First-principles data

* Cr4CuTe8 (F-43m): r2SCAN formation energy -0.38 eV per atom
* SrMg2I6, Cl dopant on an I site (next to 2 Mg and 1 Sr) in a sheet, 1 in 18: HSE12s ionization energy 7.25 eV
* ordered SnGe1.5Si0.5N4 (R3m), neutral Sn vacancy defect (4-fold site), 28-atom cell: PBEsol+SOC (remark: doubtful: the moment doesn't fit the electron count, so bands are partly filled on this k-mesh) net spin moment of the cell 1.375 μB, largest spin moment on one atom 0.495 μB, largest orbital moment on one atom, in size 0.000 μB
* YFe4P12 (Im-3): HSE06 bulk modulus 171 GPa; vs lab value: bulk modulus 144 GPa (filled skutterudite)
* Ag2CuSbTe4 (I-42m), (100)-oriented surface, 6.2 Å film: HSE06 work function 5.24 eV
* Ba3W2O9 (R-3m): DD-r2SCANH calculated widest gap near the Fermi level 5.035 eV, calculated gap between filled and empty levels 5.035 eV
* Ba2Ag4Bi3Sb (P-4m2), neutral Ag vacancy defect (site 3 of 3), 30-atom cell, from the pure elements: MS-PBEl (remark: doubtful: it includes the strain energy of another functional's geometry) formation energy 0.49 eV
* RbIn4I5 (I4/m), (110) surface, 7.7 Å film: HISS calculated band gap 3.25 eV
* NaLi2AgI4 (I-42m): r2SCAN hole mass (harmonic mean over directions) 1.094 m_e
* SrCa2Au3 (P4/mmm), (101) surface, 10.3 Å film: MS-B86bl (remark: doubtful: it includes the strain energy of another functional's geometry) surface energy 0.75 J/m²
* Sc2HfCu, (110) film, about 9 Å thick (on the ordered crystal's own axes), with Ag for the outermost Cu: PBEsol density of states within about 0.2 eV of the Fermi level 1.200 states/eV per atom
* SeS (selenium monosulfide) (P2_12_12_1), Cl dopant on a S site (site 2 of 2), 1 in 16: LDA net spin moment of the cell 1 μB, largest spin moment on one atom 0.573 μB
* Sc2Co2Zn, (100) film, about 10 Å thick (on the ordered crystal's own axes), with Mn for the outermost Co: PBEsol mean distance to the nearest neighbour 2.474 Å, height between the outermost atoms 8.068 Å, distance from a replaced site to the nearest atom of the rest of the film 2.491 Å
* Cu5Al11 (P4mm): TASK density of states within about 0.4 eV of the Fermi level 0.314 states/eV per atom
* Ti3Cu4Al2 (P-3m1), (11-20)-oriented surface, 6.4 Å film: r2SCAN surface energy 1.83 J/m²
* Zr2CoGe2 (C2/m), Hf dopant on a Zr site (15-fold site), 8.33% Hf: PBEsol (remark: doubtful: the cells may differ in a second way, such as a distortion that only some of them made, so their differences needn't come from the stated change) density of states within about 0.4 eV of the Fermi level 0.664 states/eV per atom
* Mg3PtAu2 (P4/mmm), (101)-oriented surface, 12.1 Å film: PBEsol (remark: doubtful) density of states within about 0.2 eV of the Fermi level 0.322 states/eV per atom
* TlCrO2Cl2 (Pmm2), sheet, 2 layers: rVV10 calculated band gap 0.00 eV
* In5AlP6 (Pmm2), neutral Al-on-In antisite (site 3 of 3), 24-atom cell: HSE06 calculated widest gap near the Fermi level 1.768 eV, calculated gap between filled and empty levels 1.768 eV
* Cs3AuGe4 (Pmmn), (001) surface, 12.2 Å film: HSE06 mean distance to the nearest neighbour 2.954 Å, distance between the film's outermost nuclei 11.27 Å, shortest distance between two atoms 2.530 Å
* ordered CdSn0.5Si0.5P2 (I-4), (100)-oriented surface, 11.5 Å film: MS1 calculated smallest direct gap 1.205 eV
* Nb2WTiC4 (R3m): HSE06 density of states within about 0.4 eV of the Fermi level 0.288 states/eV per atom
* Nb8Ir (Fmmm): vdW-DF3-opt1 (remark: doubtful: it includes the strain energy of another functional's geometry) formation energy -0.19 eV per atom
* K2MnCl4Br2 (I4/mmm), (101)-oriented surface, 17.0 Å film: HSE06 magnetic moment 0.33 μB per atom
* titanium aluminium carbide 312 MAX phase, O dopant on a C site, 1 in 16: PBEsol density of states within about 0.4 eV of the Fermi level 0.331 states/eV per atom
* BaScV2O8 (P-3m1), neutral Sc on the vanadium site, 36-atom cell: AM05 (remark: doubtful: a missing or small moment may come from starting with too little spin, or none) net spin moment of the cell 0.002 μB, largest spin moment on one atom 0.001 μB
* ordered In0.6Ga0.4P0.2Sb0.8 (Imm2), (100)-oriented surface, 6.6 Å film: HSE06 ionization energy 4.86 eV
* Zr2GaC (R3m), (11-20)-oriented surface, 4.9 Å film: HSE06 density of states within about 0.2 eV of the Fermi level 0.468 states/eV per atom
* Ti3Ir2NiGa3 (P-62m), (10-10)-oriented surface, 18.4 Å film: r2SCAN-L (remark: doubtful: it includes the strain energy of another functional's geometry) surface energy 2.28 J/m²
* 2H-tungsten(IV) sulfide (P6_3/mmc), Ag dopant on a W site, 1 in 8: rVV10 (remark: doubtful) net spin moment of the cell 0.194 μB, largest spin moment on one atom 0.029 μB
* Pb3Sn2HgTe6 (Pm), neutral Sn vacancy defect (site 1 of 2), 24-atom cell: LDA density of states within about 0.4 eV of the Fermi level 0.412 states/eV per atom
* Ca2ZrPt3Ge4 (P-4m2), As dopant on a Ge site (site 2 of 3), 12.5% As: MS-B86bl density of states within about 0.4 eV of the Fermi level 0.424 states/eV per atom